Computed values

When ZrZnSi [P-6m2] is calculated with HISS, the electronic density of states near the Fermi level (within about 0.2 eV) is 0.111 states/eV per atom.
When CuIn2SnBi [No. 156] is calculated with r²SCAN, the electronic density of states near the Fermi level (within about 0.2 eV) is 0.507 states/eV per atom.
We ran M06-SX on Ti2TaRe3 [P3m1] and found that its electronic density of states near the Fermi level (within about 0.2 eV) is 0.474 states/eV per atom.
We ran optB86b-vdW on MgZr2N [No. 160] and found that its electronic density of states near the Fermi level (within about 0.2 eV) is 0.691 states/eV per atom and its Fermi velocity averaged over the Fermi surface is 3.212 10⁵ m/s.
We ran HSE on Sc4C2SbAs [No. 187] and found that its electronic density of states near the Fermi level (within about 0.2 eV) is 0.228 states/eV per atom.
When Nb3In [No. 194] is calculated with r²SCAN, the electronic density of states near the Fermi level (within about 0.2 eV) is 1.191 states/eV per atom.
When Heusler YAu2In is calculated with WC, the electronic density of states near the Fermi level (within about 0.2 eV) is 0.408 states/eV per atom.
We ran DFT-LDA on YTiPt4Al2 [No. 187] (in the YScPt4Al2 lattice) and found that its electronic density of states near the Fermi level (within about 0.2 eV) is 0.652 states/eV per atom.
When Hf3Si [No. 221] is calculated with MS-B86bl (remark: doubtful), the electronic density of states near the Fermi level (within about 0.2 eV) is 0.793 states/eV per atom.
We ran BLYP on Hf5BN4 [I4/m] (at 3 GPa) and found that its electronic density of states near the Fermi level (within about 0.2 eV) is 0.266 states/eV per atom.
When MgTa2C [No. 160] is calculated with optB86b-vdW, the electronic density of states near the Fermi level (within about 0.2 eV) is 0.398 states/eV per atom and the Fermi velocity averaged over the Fermi surface is 2.962 10⁵ m/s.
When TiNb2Ru [F-43m] (at 9 GPa) is calculated with r²SCAN, the electronic density of states near the Fermi level (within about 0.2 eV) is 0.907 states/eV per atom and the Fermi velocity averaged over the Fermi surface is 4.638 10⁵ m/s.